Computed values

* amorphous TiO2, reaction Ti-O + NH3 → Ti-NH2 + H-O of one molecule with one Ti-O bond, at one 1.92 Å bond picked as typical, with the attacked Ti bonded to 6 O, and the leaving O to 3 Ti at angles of 97° and 155° to the bond, with the molecule beside it, before it reacts: r²SCAN+rVV10 (remark: a learned potential made the glass; other bonds change too) QTAIM charge of the attacked Ti center 2.30 e, partial charge (Bader) on the leaving O -1.16 e, QTAIM charge of the molecule's N atom -1.30 e, Bader charge on the transferred H atom 0.46 e